Calculated properties

Q: What does HSE06 give for a normal Si-Si bond with added hydrogen near the Si(001)/SiO2 interface in model 2 (at a depth of 1.9 Å in the Si from interface 1) (remark: one site in one model; not checked against measurements)?
A: The BE w.r.t. interstitial H at 7.0 Å into Si (BE > 0 if bound, EF = E_VBM of Si) is 0.70 eV, the H binding energy referenced to an interstitial site 7.0 Å inside the Si (Fermi level at the center of the Si bandgap, positive if favorable) is 0.70 eV and the energy gained on trapping H from an interstitial site 7.0 Å deep in the Si with EF at the bottom of the Si conduction band is 0.59 eV.